Calculated properties

r2SCAN+U shifted to the HSE06 gap gives Fe₂Cs₃F₉ [P6₃/mmc, hexagonal] a refractive index in the long-wavelength limit of 1.53, a high-frequency dielectric constant of 2.34, an index of refraction at 589 nm of 1.54, a static electronic birefringence of 0.014, a birefringence Δn at 589 nm of 0.015 and an Abbe value of 57.
r2SCAN+U shifted to the HSE06 gap gives Li₅Fe₂C₂O₁₄P₂ [P1, triclinic] a refractive index in the long-wavelength limit of 1.70, a high-frequency dielectric constant of 2.88, an index of refraction at 589 nm of 1.73, a static electronic birefringence of 0.104, a birefringence Δn at 589 nm of 0.123 and an E_onset (direct absorption, α = 1/μm) of 3.28 eV.
r2SCAN+rVV10 shifted to the HSE06 gap predicts that MgSbS₂I [C2/m, monoclinic] has a refractive index in the long-wavelength limit of 2.72, a high-frequency dielectric constant of 7.42, an index of refraction at 589 nm of 3.09, a static electronic birefringence of 0.270, a birefringence Δn at 589 nm of 0.563 and an E_onset (direct absorption, α = 1/μm) of 2.05 eV.
r2SCAN+rVV10 shifted to the HSE06 gap predicts that NpInPbCl₆ [P3̄1c, trigonal] has a refractive index in the long-wavelength limit of 1.86, a high-frequency dielectric constant of 3.45, an index of refraction at 589 nm of 1.90, a static electronic birefringence of 0.068, a birefringence Δn at 589 nm of 0.076 and an Abbe value of 26.